Computed values

| Formula | Space group | System | Method | Remark | Result | experimental value |
|---|---|---|---|---|---|---|
| beryllium cadmium oxide (BeCdO2) | No. 122 | at 12 GPa | r2SCAN+D3(BJ)-ATM | - | static dielectric constant κ 10.9 | - |
| Ni2GeSi | No. 26 | - | HSE06 hybrid DFT | - | calculated E_gap 0.00 eV | - |
| Sc4PSe3 | No. 221 | +2% biaxial strain in the (111) plane | PET-OMAD-S (machine-learned potential) | without LO-TO splitting | maximum zone-center phonon frequency (no LO-TO splitting) 287 cm-1 | - |
| Ga4InAgS4Se4 | No. 111 | - | DD-PBE0 | - | calculated E_gap 1.40 eV | - |
| Li2CaOTe | P4/mmm | - | r2SCAN+D4 | - | hole effective mass (harmonic mean over directions) 0.624 m_e | - |
| Ca6S5Se | No. 12 | -2% uniaxial strain along [100] | DFT (PBEsol) | - | E_strained − E_unstrained 2.616 meV atom⁻¹; axial stress under uniaxial loading (tensile positive) -1.826 GPa | - |
| Mo2RuAl | Immm | - | DFT (PBEsol) | - | ρ(300 K) 11.4 μΩ·cm | - |
| MnP-type nickel monosilicide | No. 62 | +3% biaxial strain in the (001) plane | optB86b-vdW | - | calculated E_gap 0.00 eV | unstrained NiSi (Pnma): band gap = 0 eV (metallic, no gap) |
| sodium tetrafluoroaurate(III) (NaAuF4) | No. 140 | - | r2SCAN meta-GGA | - | static dielectric constant κ 4.9 | - |
| RbAsCl3F | No. 1 | -4.5% biaxial strain in the (001) plane, other dimensions held | DFT (PBEsol) | - | lowest q = 0 optical phonon frequency ν_opt (minus sign if imaginary) 58.55 cm-1; ε_∞ (isotropic average) 2.991; orientationally averaged refractive index in the long-wavelength limit 1.729 | - |
| Sn4STe3 | R-3m | on the lattice of Pb4STe3 | HSE06 hybrid DFT | - | calculated E_gap 0.30 eV | - |
| Zn4MgS4Te | No. 160 | - | AM05 | - | calculated lowest direct band-gap energy E_dir 0.492 eV | - |
| sodium silver aluminum sulfide (NaAgAl2S4) | No. 82 | +2% biaxial strain in the (001) plane, other dimensions held | HISS | - | lowest q = 0 optical phonon frequency ν_opt (minus sign if imaginary) 60.94 cm-1 | - |
| magnesium thallium oxide (MgTl2O2) | No. 166 | - | r2SCAN+D3(BJ) | - | formation energy per atom -1.55 eV/atom | - |
| Na-Rb-Ag-Bi compound Na3RbAg2Bi2 | No. 6 | - | DFT (PBEsol) | doubtful: the gap is so narrow that the bands may be inverted | electron band mass 0.13 m_e | - |
| TaNbW2Mo8 | P-1 | - | r2SCAN meta-GGA | - | unit cell dimension a 5.268 Å; unit-cell edge length b 6.349 Å; unit-cell parameter c 6.931 Å; D_calc 12.17 g/cc; mean nearest-neighbour (NN) spacing 2.729 Å; minimum distance from Ta to its nearest neighbors 2.764 Å | - |
| indium gallium aluminum nitride (InGaAl2N4) | No. 38 | -1% biaxial strain in the (001) plane | r2SCANh | - | calculated E_gap 2.84 eV | - |
| cadmium thioindate (CdIn2S4) | No. 121 | - | HSE06 hybrid DFT | - | calculated lowest direct band-gap energy E_dir 2.363 eV | CdIn2S4 (Fd-3m): smallest direct gap = 2.62 eV (300 K, absorption) |
| SnSTe | No. 24 | -2% uniaxial strain along [100] | r2SCAN meta-GGA | without LO-TO splitting | maximum zone-center phonon frequency (no LO-TO splitting) 325 cm-1 | - |
| GaInAlBAs4 | No. 6 | at 6 GPa | HSE06 hybrid DFT | - | unit cell dimension a 5.559 Å; unit-cell edge length b 3.789 Å; unit-cell parameter c 7.657 Å; D_calc 5.374 g/cc; mean nearest-neighbour (NN) spacing 2.254 Å; minimum distance from Ga to its nearest neighbors 2.386 Å | - |
| lanthanum silver cadmium antimonide (LaAgCdSb2) | No. 156 | at 4 GPa | HSE06 hybrid DFT | - | unit cell dimension a 4.604 Å; unit-cell parameter c 7.341 Å; D_calc 7.427 g/cc; mean nearest-neighbour (NN) spacing 2.875 Å; minimum distance from Cd to its nearest neighbors 2.815 Å; distance from Cd to its farthest first-shell neighbor 2.835 Å | - |
| Zr-Co-Zn-In compound ZrCoZnIn | No. 216 | - | PET-OMat-S (machine-learned potential) | - | average volume per atom 16.5 Å^3/atom | - |
| BSi2P | I-42d | - | PET-OMAD-S (machine-learned potential) | - | bulk modulus K 118 GPa | - |
| Al-Y-Sc compound AlY2Sc | No. 123 | - | PET-MAD-S 1.6 (machine-learned potential) | doubtful: it relaxed to a cell whose proportions differ from the given one's by over 8% | formation energy per atom -0.20 eV/atom | - |